| Compound | Space group | System | Method | Remark | Result |
|---|---|---|---|---|---|
| Cd7HgS6Se2 | P3m1 | Bi substituting for Se (next to 4 Cd), 1 in 6 | r2SCAN+D3(BJ)-ATM | doubtful: the moment doesn't fit the electron count, so bands are partly filled on this k-mesh | calculated E_LUMO − E_HOMO 0.000 eV |
| In2S3 | R-3c | Re substituting for In, 1 in 12 | PBEsol | - | calculated E_LUMO − E_HOMO 0.000 eV |
| SnSiGe₂ | P4̄m2 | substitutional C impurity at the Ge site (CGe) (next to 4 Si), 1 out of 16 | HSE06 | - | calculated E_LUMO − E_HOMO 0.186 eV |
| In₇As₂Sb₅ | P1 | substitutional Cd impurity at the In site (CdIn) (site 1 of 7), 1 out of 14 | SCAN+rVV10 | - | calculated E_LUMO − E_HOMO 0.000 eV |
| In₇GaP₅As₃ | P3m1 | neutral vacancy on the P sublattice (VP) (site 3 of 5), 48-atom simulation cell | r2SCAN+rVV10 | doubtful: the moment doesn't fit the electron count, so bands are partly filled on this k-mesh | calculated E_LUMO − E_HOMO 0.000 eV |
| Ga₈PAs₄Sb₃ | R3m | neutral vacancy on the Ga sublattice (VGa) (site 7 of 8), 48-atom simulation cell | HSE06 | doubtful: a hybrid seldom loses a moment, so this one has probably kept a false state from its start | calculated E_LUMO − E_HOMO 0.000 eV; total magnetic moment per cell 0.000 Bohr magnetons; largest local spin magnetic moment μ_spin 0.306 Bohr magnetons |
| Cd₅ZnS₅Se | Cm | substitutional As impurity at the S site (AsS) (site 1 of 5), x_As = 20% | r2SCAN+rVV10 | - | calculated E_LUMO − E_HOMO 0.000 eV |
| HfTaS₂Se₂ | - | two-dimensional crystal | HISS | doubtful: a missing or small moment may come from starting with too little spin, or none | calculated E_LUMO − E_HOMO 0.000 eV |
| In₃AlAs₂Sb₂ | P1 | - | LDA | doubtful: the k-points may have missed a band edge, or a crossing of bands | calculated E_LUMO − E_HOMO 0.158 eV |
| BaUSi₂O₈ | Cmcm | neutral interstitial Si (Siᵢ), 24-atom simulation cell | DD-r2SCANH | - | calculated E_LUMO − E_HOMO 2.935 eV |
| LiAlP₂S₆ | - | substitutional Se impurity at the P site (SeP) in a sheet, 1 out of 8 | HSE06 | - | calculated E_LUMO − E_HOMO 1.427 eV; total magnetic moment per cell 1 Bohr magnetons; largest local spin magnetic moment μ_spin 0.344 Bohr magnetons |
| Bi₆O₃GeS₅ | Cm | dopants close together | LDA | - | calculated E_LUMO − E_HOMO 0.000 eV |